When a neutral aluminum vacancy (site 3 of 4) in triclinic InGa3Al2P2As4 (P1) (cell size N_atoms = 24) is calculated with PBEsol, the mean outward relaxation of the nearest neighbours around the defect is -0.198 Å and the largest displacement of a host atom is 0.363 Å.

We ran PBEsol on a neutral Na vacancy in O3-NaRhO2 (R-3m) (under -3% of biaxial strain in the (0001) plane, 28-atom cell) and found that its mean outward relaxation of the nearest neighbours around the defect is 0.044 Å and its largest displacement of a host atom is 0.091 Å.